Q: What does r2SCAN+rVV10 give for calcium-doped tetragonal HfO2 (space group P42/nmc) with Ca on 3.12% of its cation sites and compensating vacancies on 1.56% of its O sites (fully relaxed, single Hf31CaO63 SQS) (remark: not checked against measurements)?
A: The Hill average of the bulk modulus, K_H is 188 GPa and the shear modulus (Voigt–Reuss–Hill average) is 58 GPa.

Q: What does DFT-r2SCAN give for Sc,F-codoped polar orthorhombic HfO2 (Pca2₁) with Sc on 6.25% of cation sites and F on 3.12% of anion sites (fully relaxed, single Hf30Sc2O62F2 SQS) (remark: not checked against measurements)?
A: The Hill average of the bulk modulus, K_H is 217 GPa and the shear modulus (Voigt–Reuss–Hill average) is 115 GPa.

Q: What does DFT-PBEsol give for Pca2₁ Hf0.5Zr0.5O2 with 6.25% Ge on the cation sites (fully relaxed, single Hf15Zr15Ge2O64 SQS) (remark: not checked against measurements; uncertain, as one strain is very soft)?
A: The Hill average of the bulk modulus, K_H is 193 GPa and the shear modulus (Voigt–Reuss–Hill average) is 95 GPa.

Q: What does r2SCAN+rVV10 give for the P21/c monoclinic phase of Hf0.5Zr0.5O2 with Sc dopants on 12.5% of cation sites and Nb co-dopants on 12.5% (fully relaxed, single Hf12Zr12Sc4Nb4O64 SQS) (remark: not checked against measurements)?
A: The Hill average of the bulk modulus, K_H is 173 GPa and the shear modulus (Voigt–Reuss–Hill average) is 95 GPa.

Q: What does DFT (LDA) give for Pca2_1 ZrO2:(Al,Ge) with 12.5% Al and 6.25% Ge on the cation sublattice and 3.12% charge-compensating V_O on the O sublattice (fully relaxed, single Zr26Al4Ge2O62 SQS) (remark: not checked against measurements; the polar phase is strongly distorted; uncertain, as one strain is very soft)?
A: The Hill average of the bulk modulus, K_H is 167 GPa and the shear modulus (Voigt–Reuss–Hill average) is 62 GPa.

Task: estimate the r2SCAN+rVV10 result for iron-doped tetragonal HfO2 (space group P42/nmc) with Fe on 18.8% of its cation sites and compensating vacancies on 4.69% of its O sites (fully relaxed, single Hf26Fe6O61 SQS) (remark: not checked against measurements; the tetragonal cell is distorted, and is tetragonal only on average).
Answer: Hill average of the bulk modulus, K_H 205 GPa and shear modulus (Voigt–Reuss–Hill average) 83 GPa

Q: What does DFT (LDA) give for polar orthorhombic (Pca21) Hf0.5Zr0.5O2 with Y on 12.5% of the cation sites and W on 6.25% of the cation sites (fully relaxed, single Hf13Zr13Y4W2O64 SQS) (remark: not checked against measurements)?
A: The Hill average of the bulk modulus, K_H is 208 GPa and the shear modulus (Voigt–Reuss–Hill average) is 102 GPa.

Q: What does r2SCAN+rVV10 give for P21/c ZrO2 with 18.8% of the cations replaced by Dy, charge-balanced by O vacancies at 4.69% site concentration (fully relaxed, single Zr26Dy6O61 SQS) (remark: not checked against measurements)?
A: The Hill average of the bulk modulus, K_H is 174 GPa and the shear modulus (Voigt–Reuss–Hill average) is 81 GPa.

Q: What does r2SCAN+rVV10 give for Ta/N co-substituted tetragonal HfO2 of space group P42/nmc, with Ta on 12.5% of cation sites and N on 6.25% of anion sites (fully relaxed, single Hf28Ta4O60N4 SQS) (remark: not checked against measurements; the tetragonal cell is distorted, and is tetragonal only on average)?
A: The Hill average of the bulk modulus, K_H is 195 GPa and the shear modulus (Voigt–Reuss–Hill average) is 68 GPa.

Q: What does r2SCAN+rVV10 give for P42/nmc Hf0.5Zr0.5O2 containing 1.56% uncompensated V_O per O site (fully relaxed, single Hf16Zr16O63 SQS) (remark: not checked against measurements)?
A: The Hill average of the bulk modulus, K_H is 201 GPa and the shear modulus (Voigt–Reuss–Hill average) is 73 GPa.

Task: estimate the r2SCAN+rVV10 result for tetragonal (P42/nmc) ZrO2 with Mn on 6.25% of the cation sites and compensating vacancies on 3.12% of the O sites (stress-free, one quasi-random Zr30Mn2O62 cell) (remark: not checked against measurements).
Answer: Hill average of the bulk modulus, K_H 175 GPa and shear modulus (Voigt–Reuss–Hill average) 66 GPa

Task: estimate the DFT-HSE06 result for polar orthorhombic (Pca21) ZrO2 with Al on 3.12% of the cation sites, Sc on 3.12% of the cation sites and compensating vacancies on 1.56% of the O sites (stress-free, one quasi-random Zr30AlScO63 cell) (remark: not checked against measurements).
Answer: Hill average of the bulk modulus, K_H 197 GPa and shear modulus (Voigt–Reuss–Hill average) 94 GPa

Task: estimate the DFT-HSE06 result for Lu-substituted polar orthorhombic HfO2 with Lu on 18.8% of cation sites and 4.69% of the O sites vacant to compensate it (fully relaxed, single Hf26Lu6O61 SQS) (remark: not checked against measurements; the polar phase is strongly distorted; a more distorted form of the stress-free polar phase is lower).
Answer: Hill average of the bulk modulus, K_H 202 GPa and shear modulus (Voigt–Reuss–Hill average) 88 GPa

Q: What does r2SCAN+rVV10 give for monoclinic P21/c HfO2 with 6.25% La substitution on the cation sublattice and, on the O sublattice, 1.56% charge-compensating plus 3.12% uncompensated vacancies (fully relaxed, single Hf30La2O61 SQS) (remark: not checked against measurements)?
A: The Hill average of the bulk modulus, K_H is 169 GPa and the shear modulus (Voigt–Reuss–Hill average) is 95 GPa.

Q: What does r2SCAN+rVV10 give for the P21/c monoclinic phase of ZrO2 with In dopants on 6.25% of cation sites and Ta co-dopants on 6.25% (fully relaxed, single Zr28In2Ta2O64 SQS) (remark: not checked against measurements)?
A: The Hill average of the bulk modulus, K_H is 166 GPa and the shear modulus (Voigt–Reuss–Hill average) is 90 GPa.

Task: estimate the DFT-r2SCAN result for polar orthorhombic (Pca21) Hf0.5Zr0.5O2 with Cd on 6.25% of the cation sites and compensating vacancies on 3.12% of the O sites (stress-free, one quasi-random Hf15Zr15Cd2O62 cell) (remark: not checked against measurements).
Answer: Hill average of the bulk modulus, K_H 204 GPa and shear modulus (Voigt–Reuss–Hill average) 97 GPa

Q: What does r2SCAN+rVV10 give for W-doped monoclinic HfO2 (P21/c) with 6.25% of cation sites doped and charge-compensating cation vacancies on 3.12% of cation sites (fully relaxed, single Hf29W2O64 SQS) (remark: not checked against measurements)?
A: The Hill average of the bulk modulus, K_H is 179 GPa and the shear modulus (Voigt–Reuss–Hill average) is 99 GPa.

Q: What does DFT (LDA) give for polar orthorhombic (Pca21) Hf0.5Zr0.5O2 with La on 6.25% of the cation sites and P on 6.25% of the cation sites (stress-free, one quasi-random Hf14Zr14La2P2O64 cell) (remark: not checked against measurements; the polar phase is strongly distorted; a more distorted form of the stress-free polar phase is lower; uncertain, as one strain is very soft)?
A: The Hill average of the bulk modulus, K_H is 182 GPa and the shear modulus (Voigt–Reuss–Hill average) is 66 GPa.

Task: estimate the r2SCAN+rVV10 result for La/F co-substituted tetragonal Hf0.5Zr0.5O2 of space group P42/nmc, with La on 3.12% of cation sites and F on 1.56% of anion sites (fully relaxed, single Zr16Hf15LaO63F SQS) (remark: not checked against measurements).
Answer: Hill average of the bulk modulus, K_H 184 GPa and shear modulus (Voigt–Reuss–Hill average) 61 GPa

Task: estimate the DFT-HSE06 result for polar orthorhombic (Pca21) ZrO2 with Tm on 12.5% of the cation sites and compensating vacancies on 3.12% of the O sites (stress-free, one quasi-random Zr28Tm4O62 cell) (remark: not checked against measurements; the polar phase is strongly distorted).
Answer: Hill average of the bulk modulus, K_H 196 GPa and shear modulus (Voigt–Reuss–Hill average) 85 GPa

Task: estimate the DFT-PBEsol result for polar orthorhombic (Pca21) ZrO2 with Lu on 6.25% of the cation sites and Ta on 6.25% of the cation sites (fully relaxed, single Zr28Lu2Ta2O64 SQS) (remark: not checked against measurements).
Answer: Hill average of the bulk modulus, K_H 205 GPa and shear modulus (Voigt–Reuss–Hill average) 102 GPa

Q: What does r2SCAN+rVV10 give for vacancy-compensated ZrO2:Y (space group P42/nmc, 12.5 at.% Y on a cation basis, 3.12% of O sites empty, dopants successively filling neighboring cation planes ⊥ b of the polar phase) (no applied stress or strain, modeled with a Zr28Y4O62 cell) (remark: not checked against measurements; the tetragonal cell is distorted, and is tetragonal only on average)?
A: The Hill average of the bulk modulus, K_H is 191 GPa and the shear modulus (Voigt–Reuss–Hill average) is 66 GPa.

Task: estimate the r2SCAN+rVV10 result for polar orthorhombic (Pca21) HfO2 with Lu on 3.12% of the cation sites and Ta on 3.12% of the cation sites (fully relaxed, single Hf30LuTaO64 SQS) (remark: not checked against measurements).
Answer: Hill average of the bulk modulus, K_H 226 GPa and shear modulus (Voigt–Reuss–Hill average) 120 GPa

Task: estimate the r2SCAN+rVV10 result for europium-doped tetragonal Hf0.5Zr0.5O2 (space group P42/nmc) with Eu on 18.8% of its cation sites and compensating vacancies on 4.69% of its O sites (fully relaxed, single Hf13Zr13Eu6O61 SQS) (remark: not checked against measurements; the tetragonal cell is distorted, and is tetragonal only on average; nearer to cubic than to tetragonal).
Answer: Hill average of the bulk modulus, K_H 207 GPa and shear modulus (Voigt–Reuss–Hill average) 85 GPa